crystal, symmetry, case, method, remark, density of states within about 0.4 eV of the Fermi level [states/eV per atom]
SnGe, P3m1, "Sb substituting for Sn (next to 4 Sn), 1 in 12", LDA, -, 0.151
CGaSc3, Pm-3m, "neutral Ga-site vacancy (VGa), simulation box of 35 atoms", PBE, -, 0.436
N4Sc3Ti, Pm-3m, "neutral Ti-site vacancy (VTi), simulation box of 32 atoms", r²SCAN, "doubtful: the average over energy may be far from the value at the Fermi level itself, and can even change the other way", 0.010
ZrW2, Fd-3m, "Nb substituting for W, 1 in 16", r²SCAN, -, 0.485